{"formula": "Na2Te", "sg": "Fm-3m, no. 225", "case": "under uniaxial strain of +0.8% in the [111] direction", "xc": "HSE06@PBE", "calculated VBM–CBM gap [eV]": 2.70}
{"formula": "GeSb2Se2Te2", "sg": "R3m, no. 160", "xc": "r2SCAN+rVV10", "calculated VBM–CBM gap [eV]": 0.00}